DFT results

orthorhombic Ga₅Al₄SbAs₆P₂ (Imm2), interstitial H by a hydrogen-like model (on r²SCAN's band mass) (remark: a hydrogen-like estimate) => defect acceptor level above the valence band edge 0.02 eV, trap depth of the deepest defect level, relative to the nearest band edge 0.02 eV
double perovskite Sr₂ZnUO₆ by DFT-r2SCAN => net spin moment 0.00 Bohr magnetons per atom